According to PET-OMat-S (machine-learned potential), HgCd3S2Se2 (R3m) (+2.25% shear, axes [0001] and [11-20]) has an E_strain of 0.570 meV per atom and a shear stress of 0.299 GPa.
According to SevenNet-l3i5 (machine-learned potential), ZnNaAsO4 (I-4) (uniaxial [100] strain of +2%, laterally clamped) has an E_strain of 1.241 meV per atom and an applied uniaxial stress (σ > 0 for tension) of 1.295 GPa.
According to PBEsol, indium gallium nitride (In2GaN3) (P-3m1) ((0001) in-plane biaxial strain of +1%) has an E_strain of 2.826 meV per atom and an avg. in-plane stress (+ = tension) of 4.078 GPa.
According to BLYP, sodium yttrium oxide (NaYO2) (P63/mmc) (-2% strain applied along the [11-20] axis) has an E_strain of 3.718 meV per atom and an applied uniaxial stress (σ > 0 for tension) of -4.031 GPa.
At the GFN1-xTB (tight binding) level, indium gallium phosphide (InGa6P7) (Imm2) ((001) in-plane biaxial strain of +1.6%) shows an E_strain of 3.721 meV per atom and an avg. in-plane stress (+ = tension) of 1.609 GPa.
At the PET-OMat-S+D3(BJ) (machine-learned potential) level, barium zirconium oxide (BaZrO3) (I4/mcm) (+3% equibiaxial strain in (001), other strain components zero) shows an E_strain of 28.31 meV per atom and an avg. in-plane stress (+ = tension) of 9.444 GPa.
At the PBEsol level, PdLaGe2Si (I4mm) ((100) in-plane biaxial strain of -2%) (remark: doubtful) shows an E_strain of 6.417 meV per atom.
At the r2SCAN level, LuTaO4 (P2/c) (+0.8% uniaxial strain along [010]) shows an E_strain of 0.196 meV per atom and an applied uniaxial stress (σ > 0 for tension) of 0.639 GPa.
At the LDA level, Zn2Rb2OSe2 (C2/m) (-1% strain applied along the [100] axis) shows an E_strain of 0.643 meV per atom and an applied uniaxial stress (σ > 0 for tension) of -0.917 GPa.
According to PBEsol, Ga3InP2Sb2 (P-4m2) ((001) in-plane biaxial strain of -3%) has an E_strain of 14.67 meV per atom and an avg. in-plane stress (+ = tension) of -3.201 GPa.
According to SevenNet-0+D3(BJ) (machine-learned potential), WSTe (R3m) ((0001) in-plane biaxial strain of +1%) has an E_strain of 1.919 meV per atom and an avg. in-plane stress (+ = tension) of 1.489 GPa.
At the r2SCAN level, CaRbSbI6 (P312) ((0001) in-plane biaxial strain of +0.75%) shows an E_strain of 0.319 meV per atom and an avg. in-plane stress (+ = tension) of 0.145 GPa.
According to r2SCAN, indium telluride (In2Te5) (I4/m) ((001) in-plane biaxial strain of -4.5%) has an E_strain of 19.93 meV per atom and an avg. in-plane stress (+ = tension) of -2.349 GPa.
According to r2SCAN, AlIn2AsSb2 (P3m1) ((0001) in-plane biaxial strain of -1%) has an E_strain of 2.090 meV per atom and an avg. in-plane stress (+ = tension) of -1.099 GPa.
According to MACE-MPA-0+D3(BJ) (machine-learned potential), hafnium tin platinum selenide (HfSnPt2Se8) (P2/m) (-1.2% strain applied along the [100] axis) has an E_strain of 0.722 meV per atom and an applied uniaxial stress (σ > 0 for tension) of -0.835 GPa.
At the r2SCAN level, scandium aluminum nitride (ScAl5N6) (P3m1) ((0001) in-plane biaxial strain of +1.5%) shows an E_strain of 5.888 meV per atom and an avg. in-plane stress (+ = tension) of 5.753 GPa.
At the PET-OMAD-S (machine-learned potential) level, tungsten nitride (WN2) (Fd-3m) (+3.6% equibiaxial strain in (001), other strain components zero) shows an E_strain of 50.29 meV per atom and an avg. in-plane stress (+ = tension) of 8.100 GPa.
At the r2SCAN+SOC level, ZnHgSSe (R3m) ((0001) in-plane biaxial strain of -1.5%) shows an E_strain of 3.432 meV per atom and an avg. in-plane stress (+ = tension) of -1.528 GPa.
According to PET-MAD-S 1.6 (machine-learned potential), GeSi5C5Sn (P3m1) ((0001) in-plane biaxial strain of -0.8%) has an E_strain of 1.679 meV per atom and an avg. in-plane stress (+ = tension) of -2.635 GPa.
According to rigid-ion Morse (force field), rutile GeO2 (P42/mnm) (-2% uniaxial strain along [110]) has an E_strain of 5.502 meV per atom and an applied uniaxial stress (σ > 0 for tension) of -9.597 GPa.
According to GFN1-xTB (tight binding), tungsten selenide (WSe3) (Pm-3m) (+2.4% equibiaxial strain in (001), other strain components zero) has an E_strain of 21.29 meV per atom and an avg. in-plane stress (+ = tension) of 4.462 GPa.
According to EAM (force field), intermetallic TaPt (Cmcm) ((010) in-plane biaxial strain of +1.5%) has an E_strain of 6.091 meV per atom and an avg. in-plane stress (+ = tension) of 3.736 GPa.
According to r2SCAN, ZnAg2SiS4 (Pc) (+3% equibiaxial strain in (010), other strain components zero) has an E_strain of 16.70 meV per atom and an avg. in-plane stress (+ = tension) of 3.939 GPa.
At the GFN1-xTB (tight binding) level, tin germanide (SnGe) (P3m1) ((11-20) in-plane biaxial strain of +0.75%) shows an E_strain of 0.981 meV per atom and an avg. in-plane stress (+ = tension) of 0.781 GPa.